First-principles data

According to HISS, the F_O defect in amorphous InGaZnO4 with a low mass density of 5.53 g cm⁻³ (remark: a learned potential made the glass; not checked against measurements) has a site-to-site standard deviation of the oxygen vacancy filling energy (from ½F2, charge 0 → +1, EF at the conduction band minimum) of 0.34 eV and a site-to-site standard deviation of the oxygen vacancy filling energy (from ½F2, charge +2 → +1, EF at the conduction band minimum) of 0.48 eV.